Calculated properties

As measured, the (433) surface of W (Im-3m) has a work function of 4.2 eV ((433) face). LDA on rescaled PBEsol geometries gives a (433)-oriented surface of cubic wolfram (W) (space group Im-3m, #229) (unreconstructed, vicinal to (211)) (remark: not checked against measurements) a WF of 4.4 eV. PBEsol gives Ge on the Zr site paired with the Zr vacancy in cubic zirconium(III) nitride (in the lowest form on its migration path) (remark: a rival form or path lies close; not checked against measurements) an Ω_rel of -2.1 Å^3. r2SCAN ΔSCF on r2SCAN+rVV10 geometries predicts that a C atom (in C4H10GaO3; bonded to 2 H, C and Ga; C-C 1.54 Å, C-Ga 1.97 Å) of the adsorbed product of the step O-GaEt2* + O3 → O-GaEt(CH2CH2-OOOH)* (earlier: GaEt3 binds at O-H and loses Et as C2H6) on hydroxylated β-Ga2O3(010) (5.8 terminal OH/nm², 5.8 bridging OH/nm²) (coverage 0.73 per nm²) (remark: not checked against measurements; the product may have lower forms) has a C 1s XPS binding-energy shift relative to C bonded to 2 H, C and Ga in gas-phase TEG of -0.94 eV, a ΔBE_initial(C 1s) vs C bonded to 2 H, C and Ga in gas-phase GaEt3 of 0.18 eV and a final-state (screening) part of the C 1s shift (relative to C bonded to 2 H, C and Ga in gaseous GaEt3) of -1.12 eV. RPBE//r2SCAN+rVV10 predicts that the removal of one surface atom as SiBr3(g) on initially bare Si(100), with buckled dimers (p(2×2)), after adsorbing 5.1 HBr per nm² (1.18 nm² cell) (remark: not checked against measurements; a rebuilt layer, which a real surface needn't reach; an upper bound) has an E_removal (easiest site found, any ligands from the surface) of 2.03 eV. r2SCAN+rVV10 predicts that RuO4 adsorbed on chlorinated rutile TiO2(110) with 2.6 terminal and 2.6 bridging Cl per nm² (coverage 0.87 per nm², intact) has an adsorbate charge state from Bader charge analysis (net charge, electron gain negative) of -0.09 e and an E_vac(after adsorption) − E_vac(before adsorption) of -0.38 eV. rev-vdW-DF2 gives HfCl4* + SiI3* → HfCl3* + SiClI3* on Si-terminated HfSi(210), indexed in the b < c < a setting (remark: this method missed its lab check; an adsorbate has partly split; close to its periodic image, so may depend on the cell's size; the barrier may be too low, as DFT didn't follow the whole path; a much lower path may exist) a reaction barrier referenced to the separately adsorbed reactants of 1.73 eV. PBEsol gives Sn atom migration along the coincidence-matched Ir(111)/TiN(111) heterointerface with Ti-terminated TiN (matched at 16:13 surface cells, rotated by 13.9°, TiN strained by 0.8% and 0.8%) (remark: the same calculation in r2SCAN missed its lab check; an idealized interface; metastable, as the host can rebuild around the defect) an activation energy Q for diffusion parallel to [-101], incl. any defect formation of 3.77 eV, an activation energy Q for diffusion parallel to [1-21], incl. any defect formation of 3.77 eV, an activation energy in the easiest direction minus the bulk value of -0.44 eV and a lowest grain-boundary diffusion activation energy relative to bulk, including the segregation energy of -0.82 eV. harmonic transition-state theory on r2SCAN+rVV10//rev-vdW-DF2 predicts that Ru(chd)(ads) → Ru(ads) + chd(ads) on Ru(10-11) (chd: 1,3-cyclohexadiene) (remark: the same calculation in rev-vdW-DF2 missed its lab check on barriers; an adsorbate's ring lies on the surface, and has nearly left its metal; DFT didn't follow the whole path) has a log10 k_fwd (s⁻¹) at 200 °C of 0.3, a log10 k_fwd (s⁻¹) at 300 °C of 2.5 and a log10 k_fwd (s⁻¹) at 400 °C of 4.0. TASK on r2SCAN geometries predicts that GaP (F-43m) with S on 1.56% of the P sites (3.9×10²⁰ cm⁻³) (periodic array of neutral dopants, at the undoped r2SCAN lattice, no spin-orbit coupling) (remark: not checked against measurements) has a shift of the valence band maximum on doping, referenced to the host atomic cores of -0.031 eV, an unfolded weight at the valence band edge Ev of 98 %, a S character of the VBM of 0.5 %, an energy shift of the bottom of the conduction band on doping, with the cores of the host atoms lined up of -0.043 eV, an unfolded spectral weight of the conduction band minimum of 93 % and a projection of the CBM state onto S of 2.4 %. r2SCAN+rVV10 predicts that a surface O atom (bonded to H and Ge, and to Zn of the adsorbate; donating an H bond to O; level with the adsorbate-free surface's top heavy atom) beside reacted ZnEt2 (split into C2H6OZn (with OH from the slab, on O) and C2H5 (on Ge)) on Ge(100)-(2×1), with one OH and one H on each dimer, and every OH on the same side of the row (coverage 0.78 per nm²) (remark: other products may be lower) has a length of the O–H bond of 0.97 Å, a length of the O–Ge bond of 1.85 Å, a d(O–Zn_ads) of 2.14 Å and a H···O distance of the donated hydrogen bond of 2.14 Å. ωB97X-D3(BJ) gives an intermediate of the gas-phase oxidative addition Ir(EtCp)(CO) + SiH2Cl2 → IrH(SiHCl2)(EtCp)(CO) (triplet, with both the old and the new bonds) a ΔS with respect to the free reactants at 298 K and 1 bar of -179.7 J/(mol K), a length of the additional Ir-Cl bond between the two reactants of 3.05 Å, a Mayer bond order for the additional inter-reactant Ir-Cl bond of 0.16, a net Hirshfeld charge on the first reactant moiety of 0.22 e and a spin density summed over the first reactant's atoms of 1.45. ωB97M-V/SMD//B3LYP-D4 predicts that the third intermediate in the aqueous cleavage of the Zr-O bond of Zr(OH)3-OZr(OH)3 (a cluster model of ZrO2) by H2SO4 (3 further explicit waters, etchant at 1 mol/L, its parts already together, a path on which the metal first binds the new group; at this point: with the bond whole and a new group other than water on the metal) has a Zr(central)–O(leaving) Wiberg index of 0.18, an IAO atomic charge at the Zr centre of 1.73 e and an IAO charge on the leaving O of -0.68 e. r2SCAN predicts that an In atom (bonded to 6 O; 2.77 Å from the defect) at interstitial H (charge +1; as a hydroxyl; nearest metals Ga at 2.5 Å, In at 2.6 Å, In at 2.7 Å, In at 2.8 Å and In at 2.8 Å) in amorphous In-Ga-Zn oxide (In:Ga:Zn = 3:2:1) (remark: such values missed their lab check, which had only other elements; a learned potential made the glass) has a ¹¹⁵In NMR quadrupolar coupling parameter C_Q of -186 MHz and a quadrupole asymmetry parameter η of 0.40. PW6B95-D3(BJ)//ωB97X-D3(BJ) gives the gas-phase MoOCl3···Al(C2H5)3 adduct formed prior to ligand exchange to MoO(C2H5)Cl2 and Al(C2H5)2Cl (doublet) (remark: not checked against measurements) a ΔH(298 K) relative to separated reactants of -54.5 kJ mol⁻¹. r2SCAN+rVV10 gives the 5-cation-layer unsupported (011) slab of polar Pmn2_1 HfO2 (indexed on a 3.4 × 5.1 × 3.8 Å cell, with 2 × (O replaced by NH) on each face per 43 Å² cell) (remark: not checked against measurements; includes the effect of the field from its faces' net charge; it may have no barrier to the lower form; only metastable) an excess stress per surface in the direction of the 6.81 Å cell edge (positive values tensile) of -5.22 N/m, an excess stress per surface transverse to the 6.81 Å cell edge (positive values tensile) of 3.21 N/m and a magnitude of the excess stress σxy per face (x along the 6.81 Å cell edge) of 2.08 N/m. HSE06 predicts that near-interfacial V_O defect with one F atom added, a-ZrO2 on a-SiO2 (0.3 Å into the amorphous ZrO2 from interface 1) (remark: one site in one model) has an integrated spin density in charge state 0 of 1 Bohr magnetons, a distance from the F atom to its nearest bonded neighbor, Si, in the 0 charge state of 1.615 Å, an intrinsic atomic orbital charge, F atom, q = 0 of -0.51 e and a largest atomic Hirshfeld spin population, on Zr, charge state 0 of 0.50 Bohr magnetons. rev-vdW-DF2 on r2SCAN+rVV10 geometries gives the reaction Si-CH3 + CH3OH → Si-OCH3 + CH4 of one molecule with one Si-CH3 bond in porous organosilicate glass (SiCOH) with two methyl groups to three Si (modelled as Si27C18O45H54) (lowest found in a search over such bonds) (remark: the same calculation in r2SCAN+rVV10 missed its lab check on reaction energies; the glass is a bond-switching model) a net reaction energy (zero at infinitely separated molecule and glass, byproduct evolved as free gas, exothermic negative) of -1.18 eV. a mean-field microkinetic model on rev-vdW-DF2 (worse than guessing on published processes) gives thermal ALD of NiSi with a Ni(CO)4 half-cycle followed by a SiH3N(CH3)2 half-cycle on Ni/Si-terminated NiSi(010), axis setting b < a < c (doses: 10 Pa for 2 s then 100 Pa for 10 s, with 5 s purges) (remark: this model missed its lab check; growth from the precursor alone may be false; the model has no sink for the precursor's carbon, so any that stays limits growth; saturation is unsure, as dense layers rebuild the surface; no growth of NiSi, with solid C favoured; that may be false, as this functional puts deposition too far uphill; a gap in growth may be false, as a full layer can jam in the model) a net Ni loading per cycle at T = 200 °C of 0.00 atoms/nm², a net Si loading per cycle at T = 200 °C of 0.00 atoms/nm², a net Ni loading per cycle at T = 300 °C of 0.035 atoms/nm² and a net Si loading per cycle at T = 300 °C of 0.069 atoms/nm². CCSD(T)//ωB97X-D3(BJ) predicts that the ionizing electron–La(NCO)3 collision in the gas phase that yields the La(NCO)2 cation, a neutral NCO fragment and 2 free electrons (remark: not checked against measurements) has a thermochemical threshold Eth(0 K) of 11.00 eV. rev-vdW-DF2 gives the ScBr3 adsorbate on the Al3Sc(111) slab with mixed Al–Sc termination and a pre-existing adlayer of 3.4 CH3CH(CH2)CH3 units per nm² (1.16 nm² cell) (remark: the layer rearranges into a higher form than its reference, and a lower one may exist) a shortest Sc–Al bond length between adsorbate and surface of 2.85 Å, a shortest Br–Sc bond length between adsorbate and surface of 2.73 Å and a max. Sc-Br bond length (adsorbate) of 2.63 Å. r2SCAN gives interstitial C in PbZrO3 (space group Pbam) a carbon Bader net charge at a total defect charge of +4 of 2.28 e and a carbon Bader net charge at a total defect charge of -2 of -0.77 e. RPBE at r2SCAN's lattice gives In on the Sn site paired with N on the O site in romarchite (tin(II) oxide) (charge 0, Cs symmetry, local vibrational mode: the 2nd highest of 2) (remark: its lab check passed, but had no case like this) an ω_harm of 553 cm-1. r2SCAN gives an O atom (bonded to 2 In, 1 Ga and 1 Zn at 1.87 to 2.43 Å) in amorphous In-Ga-Zn oxide (In:Ga:Zn = 2:1:3) (defect-free, quenched sample 6) (remark: such values missed their lab check; a learned potential made the glass) a ¹⁷O C_Q of -3.27 MHz and a quadrupole asymmetry parameter η of 0.84. HSE06 predicts that interstitial O near the interface of amorphous Al2O3 on amorphous SiO2 (5.5 Å into the amorphous SiO2 from interface 1, bonded to 2 Si at charge +1, bonded to 2 Si at charge -2) (remark: one site in one model; the defect moves or rebonds away from this site) has an integrated spin density in charge state 0 of 0.00 Bohr magnetons, a distance from the O atom to its nearest bonded neighbor, Si, in the 0 charge state of 1.594 Å and an intrinsic atomic orbital charge, O atom, q = 0 of -0.92 e. ωB97M-V//r2SCAN+rVV10 gives EtSH adsorbed on bare 4H-SiC(11-20) (coverage 0.93 per nm², intact) (remark: the same calculation in r2SCAN+rVV10 missed its lab check; at best metastable, as a reacted form is lower in r2SCAN+rVV10) an energy of adsorption, negative when adsorption is favorable of -1.54 eV. r2SCAN predicts that an extra Ag atom in organosilicate glass (SiCOH) with one methyl group to three Si (charge +1, mean over cells' lowest sites) (remark: the glass is a bond-switching model) has a Bader partial charge of silver of 0.73 e and a net spin magnetization of 0.0 Bohr magnetons. r2SCAN predicts that Ca solute in trigonal niobium subnitride (Nb2N) (space group P-31m, #162) (rich limits set by the pure elements or spontaneous vacancies, ignoring other compounds) (remark: this method missed its lab check) has a Q (V_Nb mechanism, equilibrium, Nb-rich, from the most stable site) of 6.16 eV and an equilibrium Ea for Nb-vacancy-assisted diffusion from the ground-state site, N-rich of 4.59 eV. TASK on r2SCAN geometries gives AlSb (F-43m) with C replacing 3.12% of the Sb atoms (5.4×10²⁰ cm⁻³) (periodic array of neutral dopants, at the undoped r2SCAN+rVV10 lattice, no spin-orbit coupling) (remark: not checked against measurements) an rms hole–defect scattering matrix element of the dopant multiplied by supercell volume Ω, for q = 0.51 Å⁻¹ at 0.21 eV from the valence band maximum of 110 eV Å³. PBEsol on r2SCAN geometries predicts that Fe diffusing by the vacancy mechanism in trigonal tungsten hemicarbide (W2C) (space group P-31m, #162) (on W's site, paired with a vacancy of W) has a Fe magnetic moment in the lowest-energy configuration of 1.39 Bohr magnetons. r2SCAN ΔSCF gives an O atom (of a hydroxyl; neighbours In at 2.10 Å (which has 5 O), In at 2.20 Å (6 O); H at 1.008 Å; 1.01 Å from the defect) at interstitial H (charge +1; as a hydroxyl; nearest metals Zn at 2.5 Å, In at 2.6 Å, In at 2.7 Å, Zn at 2.9 Å and In at 3.1 Å) in amorphous In-Ga-Zn oxide (In:Ga:Zn = 2:1:2) (remark: a learned potential made the glass; without the cell's charged background, about 0.2 eV higher per unit of positive charge) an O 1s core-level shift (CLS) from the mean O binding energy in the pristine film of 0.98 eV. ωB97M-V/SMD//B3LYP-D4 gives the aqueous cleavage of the Si-N bond of Si(CH3)(NH2)2-NHSiH3 (a cluster model of SiCN) by water (helped by NH3) (3 further explicit waters, etchant at 1 mol/L, associative path) (remark: this method missed its lab check; ωB97M-V's Si-N barriers are far below those from measured etch rates) an electronic part (gas phase) of the Gibbs activation barrier at 25 °C of -4.3 kJ mol⁻¹, an implicit-solvent correction to the activation free energy at 25 °C of 2.8 kJ mol⁻¹, a zero-point component ΔE_ZPE of the Gibbs activation energy at 25 °C of 19.0 kJ mol⁻¹, a finite-temperature enthalpy correction to the Gibbs free energy barrier (without ZPVE) at 25 °C of -7.2 kJ mol⁻¹ and a −TΔ‡S (25 °C) of 70.2 kJ mol⁻¹. HSE06-D3(BJ)//r2SCAN+rVV10 predicts that the reaction O-H* + GaEt3 → O-GaEt2* + C2H6 (first ligand exchange) on amorphous InGaZnO4 surface with 6.9 OH groups per square nanometer (1.16 nm² cell) (remark: one patch of a glass that a learned potential made) has a calculated band gap of the thin slab before the reaction step (surface states included) of 3.00 eV, a top of the slab's occupied states referenced to vacuum before the step of -6.69 eV, a lowest unoccupied energy level of the starting slab with respect to vacuum of -3.68 eV, a calculated thin-slab band gap with surface states for the activated complex of 2.85 eV, a calculated final-state band gap Eg of the thin slab (with surface states, without any gas-phase product) of 2.63 eV and a position of the slab's highest filled level on the vacuum scale following the reaction and release of any volatile product of -6.44 eV.